According to rev-vdW-DF2, V₃Cr₃Pd₂ (R32) (remark: doubtful) has an enthalpy of mixing ΔH_mix from the Pm3̄n end members V₃Pd and Cr₃Pd of -7.665 meV/atom.